DFT results

formula & symmetry & functional & result \\
\hline
Y2Sc2Ga2O & I4/mmm & r2SCAN+rVV10 & formation energy per atom -1.49 eV per atom \\
monoclinic Se3ThTl2 & P2_1/m, no. 11 & HSE06 & computed smallest direct gap 2.15 eV; computed band gap with SOC 1.86 eV \\
orthorhombic AgO6SbTe & Imma, no. 74 & r²SCAN & crystallographic density D_x 5.70 g/cm3; energy relative to competing phases 17 meV/atom; E_coh per atom 3.81 eV per atom \\
triclinic ordered BiTa0.0625Nb0.9375O4 & P1, no. 1 & r²SCAN & volume per atom 13.9 Å³ per atom \\